DFT results

[DFT (r2SCAN)] rhombohedral KSn2(PO4)3 (No. 167): net moment = 0.00 μB/atom
[r2SCAN+rVV10] triclinic Li3Ge2Cl7 (No. 1): net moment = 0.00 μB/atom